3C-SiC in F-43m, Re_{C} defect, q = +1, 2 unpaired spins, Re relaxed off-site by DFT (PBEsol) (remark: from a small supercell, whose images affect the defect strongly) => rhenium–silicon separation (3 closest Si atoms neighbouring Re or its initial position) 2.22 angstrom, Re–Si stretching force constant for the 3 nearest Si atoms among the neighbors of Re and of its initial site 19.0 eV/Å², rhenium–carbon separation (3 closest C atoms neighbouring Re or its initial position) 2.32 angstrom, Re–C stretching force constant for the 3 nearest C atoms among the neighbors of Re and of its initial site 4.8 eV/Å², Re–Si distance (4th nearest Si among the neighbors of Re and of its original site) 2.67 angstrom, Re–Si bond-stretching force constant (4th closest Si atom among the neighbours of Re and of its original site) 0.9 eV/Å²